Calculated properties

| Compound | Space group | Functional | Result | measured |
|---|---|---|---|---|
| CsCo2Se2 | I4/mmm | DFT-PBEsol | crystallographic density Dx 6.50 g/cm^3; density of states at the Fermi level 0.82 per eV per atom | - |
| Nb3TeBr7 | P3m1 | r2SCAN+rVV10 | crystallographic density Dx 5.34 g/cm^3; energy relative to competing phases 6 meV per atom; E_coh per atom 4.09 eV per atom | - |
| CsCdScSe3 | Cmcm | r2SCAN+rVV10 | crystallographic density Dx 5.00 g/cm^3; energy relative to competing phases 37 meV per atom; E_coh per atom 3.87 eV per atom | - |
| CaSnTe2 | P4/nmm | r2SCAN+rVV10 | crystallographic density Dx 5.36 g/cm^3; energy relative to competing phases 19 meV per atom; E_coh per atom 3.76 eV per atom | - |
| ordered Ba0.5Sr0.5ThN2 | P63/mmc | r2SCAN+rVV10 | crystallographic density Dx 8.24 g/cm^3; energy relative to competing phases 0 meV per atom; E_coh per atom 6.05 eV per atom | - |
| Al2SiO5 | Pnnm | DFT-r2SCAN | crystallographic density Dx 3.15 g/cm^3; energy relative to competing phases -5 meV per atom; E_coh per atom 6.46 eV per atom | density = 3.18 g/cm³ (andalusite, specific gravity of mineral) |
| antifluorite K2PtCl6 | - | r2SCAN+rVV10 | crystallographic density Dx 3.58 g/cm^3; energy relative to competing phases -145 meV per atom; E_coh per atom 3.28 eV per atom | density = 3.499 g/cm³ |
| CsPt3Pb3Bi | R-3m | DFT-r2SCAN | crystallographic density Dx 9.97 g/cm^3; energy relative to competing phases 100 meV per atom; E_coh per atom 3.82 eV per atom; density of states at the Fermi level 0.41 per eV per atom | - |
| LiI3 | R32 | r2SCAN+D4 | crystallographic density Dx 2.83 g/cm^3; energy relative to competing phases 134 meV per atom | - |
| Na2PdAs2 | Cmcm | r2SCAN+rVV10 | crystallographic density Dx 4.50 g/cm^3; energy relative to competing phases 32 meV per atom; E_coh per atom 3.07 eV per atom | - |
| Rb4PbBr6 | R-3c | r2SCAN+rVV10 | crystallographic density Dx 4.15 g/cm^3; energy relative to competing phases -7 meV per atom; E_coh per atom 3.14 eV per atom | - |
| BeWN2 | P63mc | DFT-r2SCAN | crystallographic density Dx 10.35 g/cm^3; energy relative to competing phases -92 meV per atom; E_coh per atom 6.25 eV per atom | - |
| ZnGa4O4(PO4)2 | I-4 | DFT-r2SCAN | crystallographic density Dx 3.87 g/cm^3; E_coh per atom 4.96 eV per atom | - |
| YbSc3 | Pm-3m | DFT-r2SCAN | crystallographic density Dx 4.70 g/cm^3; E_coh per atom 3.41 eV per atom; density of states at the Fermi level 1.204 per eV per atom | - |
| CuHgTeI | R3m | r2SCAN+rVV10 | crystallographic density Dx 6.83 g/cm^3; energy relative to competing phases 91 meV per atom; E_coh per atom 2.33 eV per atom | - |
| KYTe2 | R-3m | r2SCAN+rVV10 | crystallographic density Dx 4.55 g/cm^3; energy relative to competing phases -161 meV per atom; E_coh per atom 4.23 eV per atom | - |